Calculated properties

Ni9FeSn2 (Immm, orthorhombic); LDA (remark: doubtful: it includes the strain energy of another functional's geometry); ΔHf: -0.07 eV per atom
SrMg2PtCd (I4mm, tetragonal); vdW-DF3-opt2 (remark: doubtful: it includes the strain energy of another functional's geometry); ΔHf: -0.53 eV per atom
Pb4GeSn3 (Cm); HSE06; ΔHf: 0.18 eV per atom
RuCoAl2 (Cmmm, orthorhombic); LDA; ΔHf: -0.66 eV per atom
LuNbS4 (C2/c); r2SCAN+SOC (remark: doubtful: it includes the strain energy of another functional's geometry); ΔHf: -1.50 eV per atom
titanium(III) sulfide (R-3m, rhombohedral); LDA; ΔHf: -1.59 eV per atom
Ag3Rh (P6_3/mmc, hexagonal); r2SCAN; ΔHf: 0.22 eV per atom
NaGaSe2 (I-42d, tetragonal); PBEsol; ΔHf: -0.83 eV per atom